Calculated properties

Calculations on the band of the bend of OH bonded to Ge (mixed with the rock of CH3 bonded to N; one mode per cell) at the reacting site after the step O-H* + Hf(NMe2)4 → O-Hf(NMe2)3* + HNMe2 on Ge(100)-2×1 saturated with one OH and one H per dimer (OH groups aligned on one side of the row) (lateral cell size 1.3 nm²) with r2SCAN+rVV10 (remark: the product may have lower forms) yield a harmonic normal-mode frequency of 1132 cm⁻¹. Calculations on an O atom (bonded to H and C; donating an H bond to F) of intact adsorbed HCOOH on fluorinated monoclinic HfO2(-111), with 18.3 F per nm² (coverage 0.76 per nm²) with r2SCAN ΔSCF on r2SCAN+rVV10 geometries (remark: its lab check passed, but had no case like this; the surface is metastable, as it has a lower form; a bond of the surface opens) yield an O 1s binding energy (referenced to the vacuum level of the adsorbate-free surface, calibrated to one measured line) of 540.98 eV, an O 1s core-level shift with respect to the substrate line of 3.14 eV, an initial-state term of ΔE_B(O 1s) relative to the substrate line of 1.34 eV and a screening component of the substrate-referenced oxygen 1s binding-energy shift of 1.80 eV. With r2SCAN+rVV10, we obtain for Bi_n (n = 5) on O-precovered Ru(0001) (¼ ML O in hcp hollows, 2×2 periodicity) (lowest-lying isomer found, unreacted with the support) (remark: this method missed its lab check; a larger cell may hold a lower, longer shape; the slab's magnetism may be an artefact) a −E_form per atom of the adsorbed cluster, relative to isolated adatoms (positive = stable) of -0.24 eV, a single-atom removal energy, referenced to an isolated adatom on the surface of -0.44 eV, an E_b = (E_slab + n E_atom − E_cluster/slab)/n of 3.48 eV and a ΔE of fission into supported clusters of size 3 and 2 of -0.87 eV. With scalar-relativistic MP2, we obtain for the Li + Ba system (two neutral atoms in free space) (most stable electronic state found, E = 0 for the dissociated atoms) (remark: not checked against measurements) an interatomic potential at 0.35 Å of 971.0 eV, an interatomic potential at 0.4 Å of 707.3 eV, an interatomic potential at 0.45 Å of 531.1 eV, an interatomic potential at 0.6 Å of 246.1 eV, an interatomic potential at 0.7 Å of 153.7 eV and an interatomic potential at 0.8 Å of 100.4 eV. With ωB97M-V//ωB97X-D3(BJ), we obtain for the gas-phase ion-pair formation e⁻ + SiOF2 → SiOF⁺ + F⁻ + e⁻ (remark: not checked against measurements) a 0 K thermochemical threshold energy of 12.89 eV. With spin-polarized r2SCAN+rVV10 on geometries relaxed without spin, we obtain for a wurtzite-phase Al0.67Sc0.33N (0001) layer between two grounded Ti-terminated TiN (111) contacts (8 cation planes thick, ordered alloy with zigzag chains of the rarer cation, rock-salt TiN strained to fit the film, single domain, with 1/3 N added for each outermost cation at its top interface) (remark: not checked against measurements; the electrode is strained by up to 5.6%; an interface reacted) an areal energy difference ΔE/A (polarised up minus polarised down) of -0.69 J/m2. With PBE0-D3(BJ) on r2SCAN+rVV10 geometries, we obtain for the reaction Si-N + H2O → Si-OH + H-N of one molecule with one Si-N bond in Si46N32C26H28 model of a-SiCN:H at 21 at% H (for one 1.84 Å bond between the attacked Si (bound to 1 N, 3 C) and the leaving N (bound to 3 Si, at 84° and 132° to the bond), selected for a low-energy transition state) (remark: the glass is a bond-switching model; this glass's gap and easiest reactions may be those of defects) a calculated E_g(Γ) before the molecule arrives of 4.65 eV, a calculated reactant-state energy gap of the cell at the Gamma point (molecule alongside) of 4.67 eV, a calculated transition-state band gap at Γ of 4.71 eV and a calculated Γ-point band gap of the product supercell of 4.72 eV. With scalar-relativistic r2SCAN, we obtain for the Ne + Ca system (two neutral atoms in free space) (putative electronic ground state) a HOMO energy at 1.5 Å of -3.42 eV, a HOMO energy at 1.6 Å of -3.43 eV, a HOMO energy at 1.8 Å of -3.45 eV, a HOMO energy at 2 Å of -3.48 eV, a HOMO energy at 2.2 Å of -3.52 eV and a HOMO energy at 2.4 Å of -3.56 eV. With LAK on r2SCAN geometries, we obtain for an O atom (bonded to 2 Ga and 1 Zn at 1.86 to 1.94 Å) in amorphous GaZnO_x (Ga/Zn = 5/1) (no defects, quench #2) (remark: such values missed their lab check; a learned potential made the glass) a ¹⁷O NMR quadrupolar coupling parameter C_Q of 5.25 MHz. Calculations on gaseous Ru(NMe2)2⁻ (anion of: bis(dimethylamido)ruthenium) with ωB97M-V//ωB97X-D3(BJ) (remark: a ground state's spin is unsure) yield a multiplicity of the electronic ground state of 4. Calculations on fluorinated monoclinic ZrO2(001), with 7.5 bridging F per nm², after adsorbing 5.6 HF per nm² (lateral cell area of 1.07 nm²) with rev-vdW-DF2//r2SCAN+rVV10 (remark: a rebuilt layer, which a real surface needn't reach) yield a vacuum-level shift ΔE_vac from the unmodified surface, with the slab-interior potential as reference of -0.08 eV. Calculations on the gas-phase reaction e + ZnF(NH2) → NH2⁺ + ZnF + 2e with ωB97M-V//ωB97X-D3(BJ) (remark: not checked against measurements) yield a 0 K thermochemical threshold energy of 14.63 eV. Calculations on the gas-phase ligand exchange SnCl4 + SiH3N(CH3)2 → Sn(N(CH3)2)Cl3 + SiH3Cl with ωB97M-V//ωB97X-D3(BJ) (remark: not checked against measurements) yield an activation enthalpy ΔH‡ at 298 K for the singlet pathway from isolated reactants of 27.6 kJ mol⁻¹. With LAK on r2SCAN geometries, we obtain for an O atom (bonded to 1 In and 3 Zn; 3.93 Å from the defect) at interstitial H (charge +1; as a hydroxyl; nearest metals Ga at 2.5 Å, Zn at 2.5 Å, Zn at 2.7 Å, Ga at 2.8 Å and Ga at 3.0 Å) in amorphous InGaZnO4 (remark: such values missed their lab check; a learned potential made the glass; includes a lasting rearrangement of the glass) a ¹⁷O NMR quadrupolar coupling parameter C_Q of 3.01 MHz. Calculations on the reaction Ni* + Cl* + H2(g) → NiH* + HCl(g) at a top Ni atom (originally bonded to 5 Cl) on (10-14) surface of NiCl2 (lateral cell area of 1.44 nm²) with HSE06-D3(BJ)//r2SCAN+rVV10 (remark: not checked against measurements; a state may be metastable) yield a reaction energy of the ligand uptake step of 1.79 eV. Calculations on O-site vacancy in the amorphous phase of In2O3 with HSE06 hybrid DFT (remark: a learned potential made the glass; not checked against measurements; the RPA puts such levels lower in energy; some of its traps are shallow in r2SCAN, and may ionise in a larger cell) yield a standard deviation across samples of the thermodynamic (+2/0) transition level, each charge state at its most stable site of 0.11 eV.